Computed values

When the conversion of gaseous Nb((CH3)3CN)(N(CH3)2)3 and SiH4 into gaseous Nb((CH3)3CNH)(N(CH3)2)3(SiH3) via addition is calculated with r²SCAN-D4//ωB97X-D3(BJ) (remark: not checked against measurements), the reaction enthalpy at 298 K is 28.3 kJ/mol. When the gas-phase reaction AlH(CH3)2 → Al(CH3) + CH4 is calculated with r²SCAN-D4//PBE0-D3(BJ) (remark: not checked against measurements), the reaction enthalpy at 298 K is 119.4 kJ/mol.